Computed values

NbSe₄Tl₃ in I4̄3m, temperature: 600, doping: 21
functional: a constant relaxation time in r2SCAN
thermoelectric power for 10²¹ electrons/cm³ at 600 K assuming a constant relaxation time: -204 uV/K
Seebeck coefficient at 600 K and a hole concentration of 10²¹ cm⁻³ in the constant relaxation time approximation: 131 uV/K

TiSe3 in P21/m, temperature: 600, doping: 21
functional: a constant relaxation time in r2SCAN with spin-orbit coupling
thermoelectric power for 10²¹ electrons/cm³ at 600 K assuming a constant relaxation time: -127 uV/K
Seebeck coefficient at 600 K and a hole concentration of 10²¹ cm⁻³ in the constant relaxation time approximation: 80 uV/K

S₄Tl₃V in I4̄3m, temperature: 600, doping: 21
functional: a constant relaxation time in r2SCAN with spin-orbit coupling
thermoelectric power for 10²¹ electrons/cm³ at 600 K assuming a constant relaxation time: -199 uV/K
Seebeck coefficient at 600 K and a hole concentration of 10²¹ cm⁻³ in the constant relaxation time approximation: 216 uV/K

Li₃NaSe₄Ti in P4̄3m, temperature: 600, doping: 21
functional: a constant relaxation time in r2SCAN with spin-orbit coupling
thermoelectric power for 10²¹ electrons/cm³ at 600 K assuming a constant relaxation time: -186 uV/K
Seebeck coefficient at 600 K and a hole concentration of 10²¹ cm⁻³ in the constant relaxation time approximation: 159 uV/K

Rb2Ni3S4 in Fmmm, temperature: 600, bands: hse06, doping: 21
functional: Boltzmann transport at a constant relaxation time (r2SCAN's bands fitted to HSE06's, with spin-orbit coupling)
thermoelectric power for 10²¹ electrons/cm³ at 600 K assuming a constant relaxation time: -133 uV/K
conductivity effective mass m*_c at 600 K for an electron concentration of 10²¹ cm⁻³: 1.44 m₀
N_v*K* (n-type, n = 10²¹ cm⁻³, T = 600 K): 2.4
(S²σ)_max for electron doping (CRTA, τ = 10 fs, T = 600 K): 37.0 μW/(cm K²)
doping-optimised n-type power factor along the most favourable axis at 600 K for a 10 fs scattering time: 44.0 μW/(cm K²)
n-type PF_best/PF_worst at 600 K and the optimal doping for the best axis: 1.6

Cl₆HfIn₂ in Fm3̄m, temperature: 600, doping: 21
functional: a constant relaxation time in r2SCAN
thermoelectric power for 10²¹ electrons/cm³ at 600 K assuming a constant relaxation time: -196 uV/K
Seebeck coefficient at 600 K and a hole concentration of 10²¹ cm⁻³ in the constant relaxation time approximation: 102 uV/K

Ag₃Se₄TiTl in P4̄3m
functional: a constant relaxation time in r2SCAN with spin-orbit coupling
thermoelectric power for 10²¹ electrons/cm³ at 600 K assuming a constant relaxation time: -118 uV/K
Seebeck coefficient at 600 K and a hole concentration of 10²¹ cm⁻³ in the constant relaxation time approximation: 112 uV/K

Tl2TiCl6 in Fm-3m, temperature: 600, doping: 21
functional: a constant relaxation time in r2SCAN
thermoelectric power for 10²¹ electrons/cm³ at 600 K assuming a constant relaxation time: -188 uV/K
Seebeck coefficient at 600 K and a hole concentration of 10²¹ cm⁻³ in the constant relaxation time approximation: 175 uV/K

HfNiS₂ in P6₃mc, temperature: 600, doping: 21
functional: a constant relaxation time in r2SCAN with spin-orbit coupling
thermoelectric power for 10²¹ electrons/cm³ at 600 K assuming a constant relaxation time: -170 uV/K
Seebeck coefficient at 600 K and a hole concentration of 10²¹ cm⁻³ in the constant relaxation time approximation: 36 uV/K

Tl3NbTe4 in I-43m, temperature: 600, doping: 21
functional: a constant relaxation time in r2SCAN with spin-orbit coupling
thermoelectric power for 10²¹ electrons/cm³ at 600 K assuming a constant relaxation time: -147 uV/K
Seebeck coefficient at 600 K and a hole concentration of 10²¹ cm⁻³ in the constant relaxation time approximation: 126 uV/K

H₄K₂Mg in I4/mmm, temperature: 600, bands: hse06, doping: 21
functional: Boltzmann transport at a constant relaxation time (r2SCAN's bands fitted to HSE06's, with spin-orbit coupling)
thermoelectric power for 10²¹ electrons/cm³ at 600 K assuming a constant relaxation time: -80 uV/K
conductivity effective mass m*_c at 600 K for an electron concentration of 10²¹ cm⁻³: 0.53 m₀
N_v*K* (n-type, n = 10²¹ cm⁻³, T = 600 K): 4.2
(S²σ)_max for electron doping (CRTA, τ = 10 fs, T = 600 K): 32.7 μW/(cm K²)
doping-optimised n-type power factor along the most favourable axis at 600 K for a 10 fs scattering time: 34.3 μW/(cm K²)
n-type PF_best/PF_worst at 600 K and the optimal doping for the best axis: 1.2

AlH₆La in R3̄m, temperature: 600, doping: 21
functional: a constant relaxation time in r2SCAN with spin-orbit coupling
thermoelectric power for 10²¹ electrons/cm³ at 600 K assuming a constant relaxation time: -127 uV/K
Seebeck coefficient at 600 K and a hole concentration of 10²¹ cm⁻³ in the constant relaxation time approximation: 130 uV/K

PdBr2 in C2/c, temperature: 600, doping: 21
functional: a constant relaxation time in r2SCAN with spin-orbit coupling
thermoelectric power for 10²¹ electrons/cm³ at 600 K assuming a constant relaxation time: -109 uV/K
Seebeck coefficient at 600 K and a hole concentration of 10²¹ cm⁻³ in the constant relaxation time approximation: 154 uV/K

Li₃Se₄TiTl in P4̄3m, temperature: 600, doping: 21
functional: a constant relaxation time in r2SCAN with spin-orbit coupling
thermoelectric power for 10²¹ electrons/cm³ at 600 K assuming a constant relaxation time: -128 uV/K
Seebeck coefficient at 600 K and a hole concentration of 10²¹ cm⁻³ in the constant relaxation time approximation: 182 uV/K

H₄PdSr₂ in Pnma, temperature: 600, bands: hse06, doping: 21
functional: Boltzmann transport at a constant relaxation time (r2SCAN's bands fitted to HSE06's, with spin-orbit coupling)
thermoelectric power for 10²¹ electrons/cm³ at 600 K assuming a constant relaxation time: -77 uV/K
conductivity effective mass m*_c at 600 K for an electron concentration of 10²¹ cm⁻³: 0.89 m₀
N_v*K* (n-type, n = 10²¹ cm⁻³, T = 600 K): 1.9
(S²σ)_max for electron doping (CRTA, τ = 10 fs, T = 600 K): 26.4 μW/(cm K²)
doping-optimised n-type power factor along the most favourable axis at 600 K for a 10 fs scattering time: 40.6 μW/(cm K²)
n-type PF_best/PF_worst at 600 K and the optimal doping for the best axis: 6.4